DFT results

Q: What does r²SCAN give for tetragonal Nb<sub>3</sub>Mo<sub>3</sub>Ni<sub>2</sub> (P4mm, No. 99)?
A: The D(E) averaged from about 0.2 eV below to about 0.2 eV above E<sub>F</sub> is 0.907 states/eV per atom, the VRH shear modulus G is 72.28 GPa, the isotropic Young's modulus in the Voigt–Reuss–Hill (VRH) scheme is 194.6 GPa, the second-order elastic constant C<sub>11</sub> is 314.3 GPa, the second-order elastic constant C<sub>12</sub> is 135.1 GPa and the second-order elastic constant C<sub>13</sub> is 176.4 GPa.

Task: estimate the HSE06 result for rhombohedral MnCo<sub>2</sub>Al<sub>4</sub> (R-3m, No. 166).
Answer: D(E) averaged from about 0.2 eV below to about 0.2 eV above E<sub>F</sub> 0.273 states/eV per atom, spin polarization near the Fermi level -35.25 % and maximum spin magnetic moment on a single atom 3.643 μB

Task: estimate the MS-B86bl result for ZrPt4Au4 (I4/mmm) (+2.25% shear strain between [100] and [001]).
Answer: D(E) averaged from about 0.2 eV below to about 0.2 eV above E<sub>F</sub> 0.289 states/eV per atom

Q: What does N12 give for orthorhombic LaZnAg<sub>3</sub>Si<sub>2</sub> (Amm2, No. 38) (remark: doubtful: the k-mesh, or the interpolation on it, may be too coarse)?
A: The D(E) averaged from about 0.2 eV below to about 0.2 eV above E<sub>F</sub> is 0.335 states/eV per atom.

Q: What does LDA (VWN) give for tetragonal K<sub>2</sub>HfTaO<sub>6</sub> (P4/mmm, No. 123)?
A: The D(E) averaged from about 0.2 eV below to about 0.2 eV above E<sub>F</sub> is 0.562 states/eV per atom.

Q: What does TPSS give for rhombohedral ordered In<sub>0.5</sub>Al<sub>0.5</sub>Te (R3m, No. 160)?
A: The D(E) averaged from about 0.2 eV below to about 0.2 eV above E<sub>F</sub> is 0.213 states/eV per atom, the mean magnitude of the group velocity on the Fermi surface is 5.696 10⁵ m/s and the total energy with respect to the I4/mcm structure is 86.90 meV/atom.

Task: estimate the mTASK result for 1T-WS<sub>2</sub>.
Answer: D(E) averaged from about 0.2 eV below to about 0.2 eV above E<sub>F</sub> 0.335 states/eV per atom and mean magnitude of the group velocity on the Fermi surface 4.901 10⁵ m/s

Q: What does PBEsol give for tetragonal Ir<sub>4</sub>AuSn<sub>5</sub> (P4/mmm, No. 123) (remark: doubtful)?
A: The D(E) averaged from about 0.2 eV below to about 0.2 eV above E<sub>F</sub> is 0.610 states/eV per atom.

Q: What does AM05 give for Ba2CoOsO6 (Fm-3m) (remark: not the ground state)?
A: The D(E) averaged from about 0.2 eV below to about 0.2 eV above E<sub>F</sub> is 0.817 states/eV per atom, the spin polarization near the Fermi level is 21.27 % and the maximum spin magnetic moment on a single atom is 2.558 μB.

Task: estimate the PBEsol result for Sr4AgCu3 (Pmm2) (-0.5% uniaxial strain along [100]).
Answer: D(E) averaged from about 0.2 eV below to about 0.2 eV above E<sub>F</sub> 0.553 states/eV per atom, strain energy 0.076 meV/atom and longitudinal stress in uniaxial tension (+) or compression (−) -0.143 GPa

Task: estimate the HSE06 result for orthorhombic KNp<sub>2</sub>Te<sub>6</sub> (Immm, No. 71) (ε<sub>biax</sub> = +3% in the (001) plane, all other strains zero).
Answer: D(E) averaged from about 0.2 eV below to about 0.2 eV above E<sub>F</sub> 0.310 states/eV per atom

Task: estimate the PBEsol result for hexagonal Fe<sub>4</sub>PtNi (P6/mmm, No. 191).
Answer: D(E) averaged from about 0.2 eV below to about 0.2 eV above E<sub>F</sub> 1.260 states/eV per atom, spin polarization near the Fermi level 34.19 %, maximum spin magnetic moment on a single atom 1.833 μB and orbital magnetic moment μ<sub>L</sub> of the most magnetic species 0.045 μB

Q: What does PBEsol give for tetragonal LaZnGa<sub>3</sub> (I-4m2, No. 119) (applied [100]–[001] shear of +3.6%)?
A: The D(E) averaged from about 0.2 eV below to about 0.2 eV above E<sub>F</sub> is 0.262 states/eV per atom, the strain energy is 1.497 meV/atom and the τ<sub>shear</sub> is 1.194 GPa.

Q: What does TM give for cubic PtZn<sub>7</sub> (Fm-3m, No. 225)?
A: The D(E) averaged from about 0.2 eV below to about 0.2 eV above E<sub>F</sub> is 0.226 states/eV per atom.

Q: What does PBEsol give for tetragonal La<sub>3</sub>Mg<sub>4</sub>Lu (P4/mmm, No. 123) (ε<sub>biax</sub> = +2.25% in the (001) plane, all other strains zero)?
A: The D(E) averaged from about 0.2 eV below to about 0.2 eV above E<sub>F</sub> is 1.074 states/eV per atom, the strain energy is 7.524 meV/atom and the average in-plane normal stress (+ tensile, − compressive) is 1.710 GPa.

Q: What does AM05 give for orthorhombic MoN (Pnma, No. 62) (-1.6% [001] uniaxial strain)?
A: The D(E) averaged from about 0.2 eV below to about 0.2 eV above E<sub>F</sub> is 0.400 states/eV per atom.

Task: estimate the rSCAN result for CsCl-type CoSi (Pm-3m, No. 221) (-1.6% [001] uniaxial strain) (remark: doubtful: the average over energy may be far from the value at the Fermi level itself, and can even change the other way).
Answer: D(E) averaged from about 0.2 eV below to about 0.2 eV above E<sub>F</sub> 0.551 states/eV per atom

Q: What does PBEsol+SOC give for L12 PtNi3 (Pm-3m) (+2% biaxial strain in the (111) plane)?
A: The D(E) averaged from about 0.2 eV below to about 0.2 eV above E<sub>F</sub> is 1.695 states/eV per atom, the maximum spin magnetic moment on a single atom is 0.655 μB and the maximum on-site orbital magnetic moment (absolute value) is 0.107 μB.

Q: What does PBEsol give for cubic CmO<sub>2</sub> (Fm-3m, No. 225) (ε<sub>biax</sub> = -1.5% in the (111) plane, all other strains zero) (remark: doubtful)?
A: The D(E) averaged from about 0.2 eV below to about 0.2 eV above E<sub>F</sub> is 0.679 states/eV per atom, the mean magnitude of the group velocity on the Fermi surface is 1.911 10⁵ m/s and the spin polarization near the Fermi level is 100 %.

Task: estimate the rVV10+U result for Gd2Rh3Al (R-3m) (at 5 GPa).
Answer: D(E) averaged from about 0.2 eV below to about 0.2 eV above E<sub>F</sub> 0.459 states/eV per atom, spin polarization near the Fermi level 12.88 % and maximum spin magnetic moment on a single atom 7.132 μB

Task: estimate the PBEsol result for tetragonal MgPd<sub>5</sub>In<sub>2</sub> (I4/mmm, No. 139).
Answer: D(E) averaged from about 0.2 eV below to about 0.2 eV above E<sub>F</sub> 0.362 states/eV per atom, second-order elastic constant C<sub>11</sub> 242.6 GPa, second-order elastic constant C<sub>12</sub> 55.57 GPa, second-order elastic constant C<sub>13</sub> 123.2 GPa, second-order elastic constant C<sub>33</sub> 201.5 GPa and second-order elastic constant C<sub>44</sub> 68.82 GPa

Task: estimate the LDA result for trigonal Mn<sub>2</sub>Fe<sub>3</sub>Al<sub>4</sub> (P-3m1, No. 164).
Answer: D(E) averaged from about 0.2 eV below to about 0.2 eV above E<sub>F</sub> 0.924 states/eV per atom, spin polarization near the Fermi level -20.18 % and maximum spin magnetic moment on a single atom 1.469 μB

Q: What does optB88-vdW give for Ni3P2 (P-4m2) (+3% uniaxial strain along [100], other dimensions held)?
A: The D(E) averaged from about 0.2 eV below to about 0.2 eV above E<sub>F</sub> is 0.767 states/eV per atom.

Task: estimate the HSE06 result for cubic PdIn (Pm-3m, No. 221) (+3.6% biaxial strain parallel to (110)).
Answer: D(E) averaged from about 0.2 eV below to about 0.2 eV above E<sub>F</sub> 0.264 states/eV per atom

Q: What does EV93 give for monoclinic MnTiVO<sub>4</sub> (Cm, No. 8)?
A: The D(E) averaged from about 0.2 eV below to about 0.2 eV above E<sub>F</sub> is 0.207 states/eV per atom, the spin polarization near the Fermi level is -12.60 % and the maximum spin magnetic moment on a single atom is 4.302 μB.

Task: estimate the HSE06 result for monoclinic SrHg<sub>2</sub>Sn<sub>2</sub> (P2<sub>1</sub>/m, No. 11).
Answer: D(E) averaged from about 0.2 eV below to about 0.2 eV above E<sub>F</sub> 0.214 states/eV per atom

Q: What does LDA give for Sc5RhPt4 (P4/mmm)?
A: The D(E) averaged from about 0.2 eV below to about 0.2 eV above E<sub>F</sub> is 0.580 states/eV per atom.

Q: What does r²SCAN give for TiMnIrCu (P42/mmc) (remark: doubtful)?
A: The D(E) averaged from about 0.2 eV below to about 0.2 eV above E<sub>F</sub> is 0.416 states/eV per atom, the spin polarization near the Fermi level is -77.80 %, the VRH shear modulus G is 77.68 GPa, the isotropic Young's modulus in the Voigt–Reuss–Hill (VRH) scheme is 202.8 GPa, the second-order elastic constant C<sub>11</sub> is 239.8 GPa and the second-order elastic constant C<sub>12</sub> is 98.80 GPa.

Task: estimate the HSE06 result for hexagonal Nb<sub>6</sub>FeBi<sub>2</sub> (P-62m, No. 189).
Answer: D(E) averaged from about 0.2 eV below to about 0.2 eV above E<sub>F</sub> 0.585 states/eV per atom

Q: What does PBEsol give for cubic TiMo<sub>4</sub>In (F-43m, No. 216) (in the TiFe<sub>4</sub>In lattice)?
A: The D(E) averaged from about 0.2 eV below to about 0.2 eV above E<sub>F</sub> is 0.653 states/eV per atom, the VRH shear modulus G is 151.0 GPa, the isotropic Young's modulus in the Voigt–Reuss–Hill (VRH) scheme is 413.6 GPa, the second-order elastic constant C<sub>11</sub> is 695.0 GPa, the second-order elastic constant C<sub>12</sub> is 445.7 GPa and the second-order elastic constant C<sub>44</sub> is 171.6 GPa.

Q: What does PBEsol give for tetragonal La<sub>2</sub>Pd<sub>3</sub>CuAl<sub>4</sub> (P-4m2, No. 115) (remark: doubtful)?
A: The D(E) averaged from about 0.2 eV below to about 0.2 eV above E<sub>F</sub> is 0.710 states/eV per atom.

Q: What does SOGGA give for tetragonal PbSn<sub>2</sub>ZnSe<sub>4</sub> (P4mm, No. 99)?
A: The D(E) averaged from about 0.2 eV below to about 0.2 eV above E<sub>F</sub> is 0.123 states/eV per atom.